Calculated properties

Within RPBE on rescaled r2SCAN geometries, the N-O pair (N off-centre on a vacant Ni site and O off-centre on a vacant Ni site) in NiAl (Pm-3m) (CsCl type structure, 108-site supercell) (remark: not checked against measurements; may include binding to the vacancies beside the guests; the two sharing one site, which wasn't tried, may be lower; the interaction reaches far, so further shells and periodic images may matter; only an order of magnitude, with no vibrational entropy) is found to have a log10 of the equilibrium pairing constant (the pairs' concentration over the product of the lone atoms', all per host atom, in dilute solution at 100 °C) of 16.2 and a log10 of the equilibrium pairing constant (the pairs' concentration over the product of the lone atoms', all per host atom, in dilute solution at 400 °C) of 8.8.

Within r2SCAN+rVV10, the reaction Hf(NMe2)4 → Hf(NMe2)3* + NMe2* (Hf(NMe2)4 = tetrakis(dimethylamido)hafnium) at a full inhibitor layer of ethanol (bound by EtOH → C2H5O* + ½ H2; 5.4 per nm²), less one molecule per cell, on pristine Co(0001) (cell footprint 1.47 nm²) (remark: not checked against measurements; the reference layer relaxed to a lower form) is found to have a reaction energy (from the separated reactants to the adsorbed products) of 1.12 eV.

Within CCSD(T)//PBE0-D3(BJ), the gas-phase reaction NbO(OEt)3 → NbO(OEt)2 + OEt (remark: not checked against measurements) is found to have a bond dissociation enthalpy at 298 K of 452.7 kJ/mol.

Within rev-vdW-DF2, the elementary step CH₃F* → CH₃* + F* on the Si-terminated (011) surface of PtSi (axes b < a < c) (remark: this method missed its lab check) is found to have an activation barrier from the adsorbed reactant of 0.35 eV and an energy of the transition state relative to the gas-phase reactant of 0.14 eV.